Computed values

Compound & Method & Remark & Result \\
\hline
amorphous Si37Ge23Te40 & r²SCAN & a learned potential made the glass & low-frequency dielectric constant 15.8 \\
glassy Zr0.61Y0.24Hf0.15O1.88 & r²SCAN with HSE06's shift & a learned potential made the glass & computed optical band gap (Tauc) 5.15 eV; refractive index at 633 nm 2.126 \\
glassy Hf0.5Nb0.38Ta0.12O2.25 & r²SCAN+rVV10 & a learned potential made the glass & ρ 7.011 g/cm³; Young's modulus E 104 GPa; ⟨CN_cation⟩ 5.99; average nearest-neighbor bond length 2.037 angstrom; formation energy per atom -3.28 eV/atom \\
glassy Ti0.56Ta0.34Zr0.1O2.17 & r²SCAN+rVV10 & a learned potential made the glass & ρ 5.644 g/cm³; Young's modulus E 109 GPa; ⟨CN_cation⟩ 5.72; average nearest-neighbor bond length 1.966 angstrom; formation energy per atom -3.22 eV/atom \\
glassy Zr0.43Ta0.34Hf0.23O2.17 & r²SCAN & a learned potential made the glass & low-frequency dielectric constant 20.0 \\
glassy Sn0.39Zn0.39Ga0.22O1.5 & r²SCAN+rVV10 & a learned potential made the glass & ρ 6.064 g/cm³; Young's modulus E 118 GPa; ⟨CN_cation⟩ 5.03; average nearest-neighbor bond length 2.010 angstrom; formation energy per atom -1.75 eV/atom \\
glassy Si-N (10 at.% N, balance Si, 2.263 g/cc) & r²SCAN+rVV10 & a learned potential made the glass & Young's modulus E 118 GPa; average nearest-neighbor bond length 2.287 angstrom; formation energy per atom 0.0992 eV/atom; hydrostatic pressure -2.8 GPa \\
glassy Hf0.71La0.17Al0.12O1.855 & r²SCAN with HSE06's shift & a learned potential made the glass & computed optical band gap (Tauc) 5.56 eV; refractive index at 633 nm 2.043 \\